Task: estimate the PBEsol result for boundary diffusion of Cu in hcp Ru along the (112̄1)[11̄00] symmetric tilt boundary (remark: the same calculation in r2SCAN missed its lab check).
Answer: migration barrier of the pair of substitutional Cu and a vacancy on Ru sites (along [1-100]) 1.44 eV and migration barrier of the pair of substitutional Cu and a vacancy on Ru sites (along [11-2-6]) 1.44 eV